Simulation summary

DFT (LDA) predicts that a bilayer of ZrSSe (S-Zr-Se from the bottom) on GaSe midway between AbbA BaC and AbbA CbA stacking (stacking notation starts at the bottom, capitals mark anions, common in-plane lattice imposed on the layers) (remark: not checked against measurements) has an energy relative to AbbA BaC stacking of 2.69 meV per unit cell, an interlayer spacing between the facing atomic planes of 3.063 Å and an electrostatic potential step (vacuum above minus below) of -178.5 mV.